Simulation summary

Calculations on low-k OSG Si-O scission by OH⁻(aq) with N(CH$_{3}$)$_{4}$⁺(aq) (cluster model Si(CH$_{3}$)$_{2}$(OH)-OSi(OH)$_{3}$) (3 additional explicit water molecules, 1 M preassociated etchant, associative pathway) with ωB97M-V/SMD//B3LYP-D4 (remark: this method missed its lab check) yield an E$_{elec}$(RC) rel. to isolated reactants of -106.0 kJ mol⁻¹, an E$_{elec}$ rel. to isolated reactants (TS1, Si-O formation/H transfer) of -38.1 kJ mol⁻¹, an electronic energy of the adduct intermediate relative to the separated reactants of -57.4 kJ mol⁻¹, an electronic energy of the second transition state (Si–O bond breaking) with respect to the isolated reactants of -38.2 kJ mol⁻¹ and an electronic energy of the post-reaction complex with respect to the separated reactants of -93.3 kJ mol⁻¹.